Calculations on a Ga atom (bonded to 4 O; 3.15 Å from the defect) at an O vacancy (charge +2; the missing O was bonded to 2 In and 1 Ga; nearest metals In at 2.5 Å, In at 2.6 Å, Ga at 2.6 Å, Ga at 3.2 Å and Zn at 3.2 Å) in amorphous InGaZnO4 quenched at 3 K/ps with LAK on r2SCAN geometries (remark: such values missed their lab check; a learned potential made the glass) yield a quadrupole coupling C_Q of ⁷¹Ga of 14.0 MHz.